Calculated properties

According to r²SCAN, MgBi2O6 (P42/mnm) (+3% uniaxial strain along [001]) (remark: without LO-TO splitting) has a highest-frequency Γ mode without LO–TO splitting of 661 cm-1.
At the r²SCAN level, tetragonal Ag₄NaI₅ (I4/mmm) (remark: without LO-TO splitting) shows a highest-frequency Γ mode without LO–TO splitting of 161 cm-1.
At the GGA-PBEsol level, tetragonal BeCd₂S₂Te (I-4m2) (remark: without LO-TO splitting) shows a highest-frequency Γ mode without LO–TO splitting of 469 cm-1.
According to HSE, tetragonal GaHg₂AgS₄ (I-42m) (under biaxial strain of +1% in the (001) plane) (remark: without LO-TO splitting) has a highest-frequency Γ mode without LO–TO splitting of 334 cm-1.
According to GGA-PBEsol, cubic Mo₆GeSi (Pm-3) (remark: without LO-TO splitting) has a highest-frequency Γ mode without LO–TO splitting of 322 cm-1.
At the HSE level, Lu2InGaN4 (Amm2) (remark: without LO-TO splitting) shows a highest-frequency Γ mode without LO–TO splitting of 623 cm-1.
At the r²SCAN level, Ba6HfO8 (Fm-3m) (remark: without LO-TO splitting) shows a highest-frequency Γ mode without LO–TO splitting of 558 cm-1.
At the GGA-PBEsol level, orthorhombic FeAl (iron monoaluminide) (Imma) (under biaxial strain of +3% in the (001) plane) (remark: without LO-TO splitting) shows a highest-frequency Γ mode without LO–TO splitting of 379 cm-1.